compound  symmetry  functional  result
HfB2–BeTe (001) interface  -  r²SCAN  γ_int 1.87 J/m²
PbHf2O6  Pbcn  r²SCAN  V/N 12.7 Å^3/atom